Simulation summary

Within DFT (r2SCAN), inverse spinel magnesium gallium oxide (No. 74) is found to have an average on-site harmonic force constant for magnesium of 222 N/m, an average on-site harmonic force constant for gallium of 307 N/m and an average on-site harmonic force constant for oxygen of 242 N/m.
Al₂Rb₂Sb₂O₇ (No. 164) was studied in DFT (r2SCAN), where its average on-site harmonic force constant for rubidium equals 40 N/m, its average on-site harmonic force constant for aluminum equals 455 N/m, its average on-site harmonic force constant for antimony equals 391 N/m and its average on-site harmonic force constant for oxygen equals 250 N/m.
Within r2SCAN+U, CrCa₂SbO₆ (No. 11) is found to have an average on-site harmonic force constant for calcium of 134 N/m, an average on-site harmonic force constant for chromium of 309 N/m, an average on-site harmonic force constant for antimony of 616 N/m and an average on-site harmonic force constant for oxygen of 208 N/m.
Within DFT (r2SCAN), KLa2NbO6 (C2/m) is found to have an average on-site harmonic force constant for potassium of 51 N/m, an average on-site harmonic force constant for lanthanum of 196 N/m, an average on-site harmonic force constant for niobium of 609 N/m and an average on-site harmonic force constant for oxygen of 171 N/m.
Within DFT (r2SCAN), Sr2GdO4 (Pbam) is found to have an average on-site harmonic force constant for strontium of 118 N/m, an average on-site harmonic force constant for gadolinium of 207 N/m and an average on-site harmonic force constant for oxygen of 102 N/m.
CaNbF6 (P-1) was studied in DFT (r2SCAN), where its average on-site harmonic force constant for calcium equals 148 N/m, its average on-site harmonic force constant for niobium equals 549 N/m and its average on-site harmonic force constant for fluorine equals 99 N/m.
Within DFT (r2SCAN), zirconium(IV) oxide (No. 62) is found to have an average on-site harmonic force constant for zirconium of 360 N/m and an average on-site harmonic force constant for oxygen of 217 N/m.
Within r2SCAN+rVV10, SmRbS₂ (No. 166) is found to have an average on-site harmonic force constant for rubidium of 39 N/m, an average on-site harmonic force constant for samarium of 131 N/m and an average on-site harmonic force constant for sulfur of 91 N/m.
AgIrS2 (P21/m) was studied in DFT (r2SCAN), where its average on-site harmonic force constant for silver equals 79 N/m, its average on-site harmonic force constant for iridium equals 352 N/m and its average on-site harmonic force constant for sulfur equals 221 N/m.
Within DFT (r2SCAN), Cu2MgO4 (R3m) is found to have an average on-site harmonic force constant for copper of 271 N/m, an average on-site harmonic force constant for magnesium of 203 N/m and an average on-site harmonic force constant for oxygen of 185 N/m.
Within r2SCAN+rVV10, GeP₂Se₆ (No. 146) is found to have an average on-site harmonic force constant for germanium of 113 N/m, an average on-site harmonic force constant for phosphorus of 277 N/m and an average on-site harmonic force constant for selenium of 116 N/m.
GeAs₂Te₄ (No. 62) was studied in r2SCAN+rVV10, where its average on-site harmonic force constant for germanium equals 62 N/m, its average on-site harmonic force constant for arsenic equals 81 N/m and its average on-site harmonic force constant for tellurium equals 78 N/m.
Within r2SCAN+rVV10, lanthanum diselenide (No. 14) is found to have an average on-site harmonic force constant for lanthanum of 108 N/m and an average on-site harmonic force constant for selenium of 91 N/m.
Within r2SCAN+U, MgMnSe₂O₈ (No. 119) is found to have an average on-site harmonic force constant for magnesium of 69 N/m, an average on-site harmonic force constant for manganese of 114 N/m, an average on-site harmonic force constant for selenium of 946 N/m and an average on-site harmonic force constant for oxygen of 266 N/m.
Sr5As2OS (P4/mmm) was studied in r2SCAN+rVV10, where its average on-site harmonic force constant for strontium equals 83 N/m, its average on-site harmonic force constant for arsenic equals 66 N/m, its average on-site harmonic force constant for oxygen equals 133 N/m and its average on-site harmonic force constant for sulfur equals 63 N/m.
Within DFT (r2SCAN), Co₃Fe₃Si₂ (No. 160) is found to have an average on-site harmonic force constant for iron of 219 N/m, an average on-site harmonic force constant for cobalt of 199 N/m and an average on-site harmonic force constant for silicon of 170 N/m.
Ga₂ZnTe₃S (No. 1) was studied in r2SCAN+rVV10, where its average on-site harmonic force constant for zinc equals 87 N/m, its average on-site harmonic force constant for gallium equals 139 N/m, its average on-site harmonic force constant for tellurium equals 119 N/m and its average on-site harmonic force constant for sulfur equals 129 N/m.
Within DFT (r2SCAN), La₄Ba₃O₉ (No. 146) is found to have an average on-site harmonic force constant for barium of 87 N/m, an average on-site harmonic force constant for lanthanum of 198 N/m and an average on-site harmonic force constant for oxygen of 94 N/m.
Within DFT (r2SCAN), RuY₂O₆ (No. 14) is found to have an average on-site harmonic force constant for yttrium of 181 N/m, an average on-site harmonic force constant for ruthenium of 613 N/m and an average on-site harmonic force constant for oxygen of 190 N/m.
Within r2SCAN+rVV10, CaBa₂Te₃ (No. 164) is found to have an average on-site harmonic force constant for barium of 65 N/m, an average on-site harmonic force constant for calcium of 51 N/m and an average on-site harmonic force constant for tellurium of 60 N/m.
Sr₅Br₈Cl₂ (No. 85) was studied in r2SCAN+rVV10, where its average on-site harmonic force constant for strontium equals 66 N/m, its average on-site harmonic force constant for bromine equals 48 N/m and its average on-site harmonic force constant for chlorine equals 62 N/m.
spinel In₂MnO₄ was studied in r2SCAN+U, where its average on-site harmonic force constant for manganese equals 134 N/m, its average on-site harmonic force constant for indium equals 279 N/m and its average on-site harmonic force constant for oxygen equals 175 N/m.
Ca₂OTe (No. 129) was studied in DFT (r2SCAN), where its average on-site harmonic force constant for calcium equals 101 N/m, its average on-site harmonic force constant for oxygen equals 120 N/m and its average on-site harmonic force constant for tellurium equals 72 N/m.
InAl2N3 (Cc) was studied in DFT (r2SCAN), where its average on-site harmonic force constant for indium equals 269 N/m, its average on-site harmonic force constant for aluminum equals 327 N/m and its average on-site harmonic force constant for nitrogen equals 301 N/m.